Mg2Si2Bi3Sb (space group C2) by HSE06 → calculated lowest direct band-gap energy E_dir 0.509 eV
CaCdCu (space group P4/nmm) by r2SCAN → density 5.230 g/cc, mean NN distance 2.857 Å, lattice parameter a 4.339 Å, cell parameter along the c axis 7.286 Å, mean Cd-site bond distance (CN = 8) 2.897 Å